Calculated properties

Task: estimate the r2SCAN result for Cd2Zn2STe3 in Cm.
Answer: volume per atom 29.5 Å3/atom

Task: estimate the PET-MAD-S 1.6+D3(BJ) (machine-learned potential) result for rhombohedral Po2Bi2S in R-3m.
Answer: volume per atom 32.2 Å3/atom

Q: What does PBEsol give for K2IClF2 in I4mm?
A: The volume per atom is 24.7 Å3/atom.

Task: estimate the MACE-MPA-0 (machine-learned potential) result for Hf2B3C in Imm2.
Answer: volume per atom 9.4 Å3/atom